Simulation summary

non-crystalline InGaZnO4 formed by cooling at 3 kelvin per picosecond, In atom (bonded to 4 O and 1 H; to 5 O without the defect; 1.96 Å from the defect) at an O vacancy holding two H (charge +2; as one H on metal and a hydroxyl; the missing O was bonded to 1 In, 1 Ga and 1 Zn; nearest metals In at 2.0 Å, Ga at 2.0 Å, Zn at 2.5 Å, Zn at 2.9 Å and Ga at 2.9 Å) / r2SCAN (remark: such values missed their lab check, which had only other elements; a learned potential made the glass) / nuclear quadrupole interaction constant C_Q(¹¹⁵In): -215 MHz / asymmetry parameter of the nuclear quadrupole interaction: 0.50
a-SiO2 with a surface OH coverage of 4.1 per nm², reaction O-[C3H9Si]* + Hf(OiPr)4 → O-Hf(OiPr)3* + [C3H9Si]OiPr (Hf(OiPr)4 = tetraisopropoxohafnium) at a full inhibitor layer of (dimethylamino)trimethylsilane (bound by SiMe3(NMe2) + H* → SiC3H9* + C2H7N; 2.8 per nm²), 1.45 nm² cell, gas at 10 Pa / transition-state theory on HSE06-D3(BJ)//r2SCAN+rVV10 (remark: not checked against measurements; an unconfirmed saddle; one patch of a glass that a learned potential made; the separated products may be too high; the slab has a lower form; with estimated vibrations) / lg(r_net / s⁻¹) per site, competing pathways excluded, T = 150 °C: -24.8 / lg(r_net / s⁻¹) per site, competing pathways excluded, T = 250 °C: -21.3 / lg(r_net / s⁻¹) per site, competing pathways excluded, T = 350 °C: -18.9